First-principles data

r2SCAN with spin–orbit coupling predicts that Y2FeRuSi2 [P-4m2] has a μ_orb of Y (spins ∥ b) of -0.003 Bohr magnetons, a μ_orb of Fe (spins ∥ b) of 0.070 Bohr magnetons, an orbital magnetic moment of yttrium with spins along the a axis of -0.003 Bohr magnetons and an orbital magnetic moment of iron with spins along the a axis of 0.073 Bohr magnetons.
r2SCAN with spin–orbit coupling predicts that Ti3Mn2Cu [P4/mmm] has a magneto-crystalline anisotropy energy density K_MCA of -0.11 MJ/m³ and a magnetic anisotropy energy (MAE) of -0.031 meV per magnetic atom.